DFT results

Task: estimate the PBEsol ΔSCF on HSE06 geometries result for a Si atom (bonded to 1 H at 1.52 Å, 1 O at 1.72 Å and 3 Si at 2.36 to 2.44 Å; bonded to the added H; 0.4 Å into the Si from the interface) at interstitial H (charge -1; 0.1 Å into the Si from the interface) in a stack of SiO<sub>2</sub>/Si(110) interface (remark: atoms' shifts narrowly missed their lab check; one small model of the interface; the frozen core made Si's shifts 12% too large in test molecules).
Answer: BE(Si 2p) − mean BE(Si 2p inside defect-free Si) -0.09 eV, Si 2p initial-state shift with respect to the average binding energy in the interior of the silicon without the defect -0.46 eV and Si 2p BE shift due to core-hole screening, relative to the mean line inside the Si in the absence of the defect 0.37 eV

Task: estimate the HSE06 ΔSCF result for a Si atom (bonded to 4 C at 1.88 to 1.89 Å; 7.2 Å into the 3C-SiC from the interface) in a stack of SiO2 on 3C-SiC(001) (remark: atoms' shifts narrowly missed their lab check; one small model of the interface; the frozen core made Si's shifts 12% too large in test molecules).
Answer: core-level Si 2p binding-energy shift (relative to the mean line inside the 3C-SiC) 0.00 eV

Q: What does r2SCAN ΔSCF give for a substitutional Ta dopant (Ta<sub>Si</sub>) in diamond cubic silicon (charge +1, atom: Si with 3 Si at 2.42 Å and 1 Ta at 2.73 Å, 2.7 Å from the defect) (remark: such values missed their lab check; one k-point can split like atoms by about 0.3 eV; the frozen core may make Si's shifts 10 to 20% too large)?
A: The Si 2p BE shift vs. pristine crystal is 0.24 eV, the initial-state component of the silicon 2p XPS chemical shift, referenced to the defect-free host is 0.35 eV and the screening contribution to the Si 2p binding-energy shift with respect to the pristine crystal is -0.11 eV.